Simulation summary

Crystal, System, Theory, Remark, Result
Ge, "substitutional indium dopant paired with a substitutional indium dopant (In_Ge–In_Ge), at the measured lattice, charge 0, atom: Ge with 3 Ge at 2.43 to 2.46 Å and 1 In at 2.54 Å, 2.5 Å from the defect", r2SCAN meta-GGA, -, ground-state partial charge on germanium from Bader analysis -0.14 e; Bader charge difference Δq of Ge (defective minus pristine crystal) -0.14 e
clean p(2×2)-reconstructed Si0.5Ge0.5(100) surface with asymmetric dimers, "surface Ge atom (bonded to Si and 2 Ge, and to Ru of the adsorbate; 0.4 Å below the adsorbate-free surface's top heavy atom) beside intact adsorbed RuCp2, coverage = 0.82/nm2", r²SCAN on r²SCAN+rVV10 geometries, "one random arrangement of the alloy; partly dissociated, with a bond stretched by over 18%", "Bader effective charge of germanium in the ground state 0.04 e; net Bader charge of the core-ionized germanium atom, core-hole charge included -0.40 e"